Crystal	Space group	System	Theory	Remark	Result
4H-silicon carbide	P63mc	vanadium substitutional on Si neighboring a Ga substitutional on Si, most stable geometry for each charge state	DFT (r2SCAN)	not checked against measurements	Ω_rel at q = 0 6.2 Å^3; dE_f/dε for biaxial strain in the (001) plane, tension positive, q = 0 -198 meV/%; strain sensitivity of the defect formation energy under [100] uniaxial tensile stress, signed minimum over orientations (q = 0) -86 meV/%; maximum ∂E_form/∂ε over orientations, uniaxial tension along [100] with lateral relaxation, charge state 0 -76 meV/%
orthorhombic hafnium oxide	Pca21	interstitial H atom neighboring a Ti substitutional on Hf, most stable geometry for each charge state	DD-r2SCAN	not checked against measurements	relaxation volume at charge -2, Fermi level at the top of the valence band 3.3 Å^3; trace of the relaxation volume tensor for q = -2, E_F at the CBM -0.4 Å^3